Computed values

According to PBEsol ΔSCF on r2SCAN+rVV10 geometries, a C atom (bonded to 2 H, N and C; C-N 1.48 Å, C-C 1.52 Å) of intact adsorbed Hf(NEtMe)4 on fluorinated monoclinic HfO$_2$($\bar{1}$11) with a surface F density of 18.3 × 10¹⁴ cm⁻² (adsorbed at a surface density of 0.76 × 10¹⁴ per cm²) (remark: not checked against measurements; the surface is metastable, as it has a lower form; a bond of the surface opens) has a ΔBE(C 1s) vs. gas-phase TEMAHf (reference C bonded to 2 H, N and C) of 1.50 eV.
According to PBEsol ΔSCF on r2SCAN+rVV10 geometries, a C atom (in C4H8O; bonded to 2 H and 2 C; one of 2 alike) of reacted butanal (turned into C5H11O (with CH3 from the slab, on Si)) on amorphous SiO$_2$ with a surface Si-CH$_3$ density of 4.1 nm⁻² (adsorbed at a surface density of 0.69 × 10¹⁴ per cm²) (remark: not checked against measurements; one small patch, and a learned potential made the glass; other products may be lower) has a core-level C 1s binding-energy shift (relative to C bonded to 2 H and 2 C in gaseous butanal, a mean over 2 such atoms) of -1.64 eV.